Calculated properties

Compound & Case & Functional & Remark & ¹⁷O quadrupole coupling C_Q (eQV_zz/h) [MHz] & Quadrupolar asymmetry \\
\hline
amorphous phase of InGaZnO4 (3 K/ps quench) & O atom (bonded to 3 Ga; 3.96 Å from the defect) at interstitial H (charge -1; as a hydroxyl; nearest metals Ga at 2.6 Å, Ga at 2.6 Å, Zn at 3.1 Å, Zn at 3.1 Å and Zn at 3.2 Å) & r²SCAN & such values missed their lab check; a learned potential made the glass; metals trap two of the electrons, and in HSE06 such forms are almost never as stable as charge +1; includes a lasting rearrangement of the glass & 6.25 & 0.12 \\